DFT results

We ran r2SCAN+rVV10 on KGa3Br8 (C2/m) and found that its valence-band separation E_v1 − E_v2 is 0.43 eV.

When Li2PbTiO4 (Pmn21) is calculated with r2SCAN, the valence-band separation E_v1 − E_v2 is 0.00 eV.

When TlIn2IO8 (Cmmm) is calculated with r2SCAN, the valence-band separation E_v1 − E_v2 is 0.13 eV.

When Ba3Y2WO9 (Immm) is calculated with r2SCAN, the valence-band separation E_v1 − E_v2 is 0.35 eV.